First-principles data

[PBE] rock-salt sodium chloride in #225, (110) slab, 8.0 Å film: calculated E_gap = 4.30 eV; vs experiment: bulk NaCl (rock salt (B1), Fm-3m): band gap 8.44 eV
[GFN1-xTB (tight binding)] Si₃GeSn₂ in #156: incompressibility = 66 GPa
[LDA] ZrHfS₄ in #12, free-standing 2D crystal, 2 layers: ionisation energy = 6.55 eV
[PET-OMat-S (machine-learned potential)] B₂NAs in #156: average volume per atom = 9.9 A^3/atom
[PBE] monoclinic HfO2 in P21/c, (001) surface, 5.3 Å film (remark: doubtful: the cells may differ in a second way, such as a distortion that only some of them made, so their differences needn't come from the stated change): average nearest-neighbour interatomic distance = 1.992 Å, geometric slab thickness excluding atomic radii = 4.494 Å, closest atom–atom distance = 1.981 Å
[PBE] Al4P3As in P-4m2, Ge substituting for P (site 2 of 2), under +1.5% of biaxial strain in the (001) plane, 1 in 12: unit-cell edge length a = 3.993 Å, length of lattice vector c = 11.11 Å, average distance from the dopant site to its 4 nearest neighbors = 2.501 Å, change in average atomic volume = 1.256 %
[PET-MAD-S 1.6+D3(BJ) (machine-learned potential)] In6Te2SeS3 in Cm: incompressibility = 29 GPa
[PET-OMat-S (machine-learned potential)] FeB-type TiSi in Pnma, (100) surface, 6.5 Å film: E_surf = 2.27 J/m2
[SevenNet-l3i5 (machine-learned potential)] NbTaNa₂O₆ in #5: Debye temperature from elastic constants = 310.5 K
[vdW-DF-cx] ZrHfCN in #160, W_Zr, 1 in 7: density of states N(E) averaged over approximately EF ± 0.4 eV = 0.238 states/eV per atom
[SevenNet-0 (machine-learned potential)] HfZr3CN3 in Amm2, neutral N interstitial, 32-atom cell, from the pure elements: formation enthalpy = 1.19 eV
[MACE-MPA-0 (machine-learned potential)] PtZrSi₂ in #31: incompressibility = 151 GPa
[r²SCAN] TiZrN₂Cl₂ in #10, free-standing 2D crystal, 2 layers (remark: doubtful: it includes the strain energy of another functional's geometry): cleavage energy Ecl = 0.02 J/m2
[r²SCAN] Si₂GeN₄ in #11, O_N (site 4 of 4), 1 in 16: net spin magnetization integrated over the cell = 1 μB, maximum site-projected spin moment = 0.364 μB
[PBE] MoWTa in #156, neutral Vac_Mo, 27-atom cell, from the pure elements (remark: doubtful): formation enthalpy = 3.98 eV
[MACE-MPA-0 (machine-learned potential)] Al₂SbP in #160: average volume per atom = 24.7 A^3/atom
[PBEsol] SrRuO3 in I4/mcm, N substituting for O (6-fold site), 16.7% N: density of states N(E) averaged over approximately EF ± 0.4 eV = 0.430 states/eV per atom, spin polarization near the Fermi level = -25.90 %, net spin magnetization integrated over the cell = 0.948 μB, maximum site-projected spin moment = 0.329 μB
[PBEsol] AuPd in #187, (112̄0) slab, 4.2 Å film: average nearest-neighbour interatomic distance = 2.671 Å, geometric slab thickness excluding atomic radii = 2.750 Å, closest atom–atom distance = 2.558 Å
[PBEsol] VZrTiN3 in P3m1, P substituting for N (next to 3 Ti and 3 V), 1 in 12: density of states N(E) averaged over approximately EF ± 0.4 eV = 0.466 states/eV per atom
[PBEsol] AlGaN₂ in #26, Sn_Ga, 1 in 8: substitution energy E_sub = 3.29 eV
[PBEsol] iron palladium in #166, neutral Vac_Fe, 32-atom cell, Fe-rich: formation enthalpy = 1.50 eV
[LDA] TiMoW2Fe8 in P3m1: density of states N(E) averaged over approximately EF ± 0.4 eV = 1.376 states/eV per atom, alloy formation enthalpy from the P3m1 parent compounds TiMo₃Fe₈ and TiW₃Fe₈ = -1.200 meV/atom
[PBE+D3(BJ)] BiSb₃Te₆ in #8: unit-cell edge length a = 20.11 Å, b lattice parameter = 4.301 Å, length of lattice vector c = 7.457 Å, crystallographic density Dx = 6.951 g/cc, average nearest-neighbour interatomic distance = 3.036 Å, angle between the a and c axes of the conventional cell = 97.03 deg
[LDA] rock-salt magnesium sulfide in #225, (001) slab, 10.4 Å film (remark: doubtful: it includes the strain energy of another functional's geometry): E_surf = 0.58 J/m2
[WC] InGaN2, (010) film, about 12 Å thick (on the ordered crystal's own axes): ionisation energy = 5.17 eV
[r²SCAN] rock-salt PbSe in Fm-3m, (001) surface, 12.4 Å film: ionisation energy = 4.63 eV
[PBEsol] In in I4/mmm, (110) surface, 21.9 Å film (remark: doubtful: it includes the strain energy of another functional's geometry): E_surf = 0.55 J/m2; vs experiment: In (I4/mmm): mean surface energy 0.674 J/m² (high temperature, near melting point)
[LDA] Al₂Ti in #65, neutral Vac_Ti, 36-atom cell: density of states N(E) averaged over approximately EF ± 0.4 eV = 0.517 states/eV per atom
[PBE] copper gallium telluride in #166: density of states N(E) averaged over approximately EF ± 0.4 eV = 0.551 states/eV per atom
[PBE+D3(BJ)] WSSe in P3m1, Sb substituting for Se (site 2 of 4), 1 in 12 (remark: doubtful): net spin magnetization integrated over the cell = 0.088 μB, maximum site-projected spin moment = 0.011 μB
[PBE+D3(BJ)] Bi₂As₂Se₃Te₃ in #8: average volume per atom = 27.5 A^3/atom
[SevenNet-l3i5 (machine-learned potential)] zinc metasilicate in #12, neutral Hᵢ, 30-atom cell, from the pure elements: formation enthalpy = 0.90 eV